Calculated properties

| Compound | Symmetry | System | Theory | Remark | Result |
|---|---|---|---|---|---|
| Ca₂NiAg | Pnma | - | DFT-r2SCAN | - | density 4.11 g/cm³; energy above competing phases 22 meV/atom; cohesive energy 3.11 eV/atom; states at Fermi level 0.65 per eV per atom |
| antimonic oxide | C2/c | gap: G0W0, wavelength: 589, thickness: 500 | r²SCAN with independent particles and G0W0's gap, where absorption reaches 1 per μm | by direct transitions alone, 0.23 eV above the indirect gap | photon energy at which absorption reaches 1 per μm 3.16 eV |
| Li₂Pt₅Al | Pbam | - | DFT-r2SCAN | - | volume 14.0 Å³ per atom |
| Cr2InAs3 | Pmn21 | - | r²SCAN+rVV10 | - | density 6.08 g/cm³; energy above competing phases 80 meV/atom; cohesive energy 3.53 eV/atom; states at Fermi level 0.17 per eV per atom |